Calculated properties

Task: estimate the PET-OMat-S (machine-learned potential) result for SnGePb6 (P-42m, no. 111).
Answer: formation enthalpy 0.26 eV per atom

Task: estimate the r2SCAN result for Ge3Si7 (Cm).
Answer: V/N 20.9 Å³/atom

Q: What does PBEsol give for Pb2CdSn3Te6 (P4/mmm, no. 123) (uniaxial [110] strain of +1%)?
A: The V/N is 31.3 Å³/atom.

Q: What does PBEsol give for anatase TiO2 (I41/amd) (+2.4% uniaxial strain along [001])?
A: The ⟨ε_⊥⟩ is -0.710 %.

Q: What does PBE give for Sn2S3Se (Ima2) (+1% biaxial strain in the (001) plane)?
A: The energy difference ΔE with respect to the unstrained lattice is 0.999 meV atom⁻¹ and the direction-averaged in-plane stress σ_ip (positive for tension) is 0.782 GPa.

Task: estimate the BLYP result for MnFeCo (I4mm, no. 107) (uniaxial [110] strain of -1%) (remark: doubtful).
Answer: V/N 11.3 Å³/atom

Q: What does RPBE give for Fe2BSb (P21, no. 4)?
A: The total magnetic moment per atom is 0.99 μB/atom.

Q: What does PET-OMat-S (machine-learned potential) give for La2PbSnS6 (P21/c, no. 14) (uniaxial [100] strain of -2.4%)?
A: The V/N is 25.6 Å³/atom.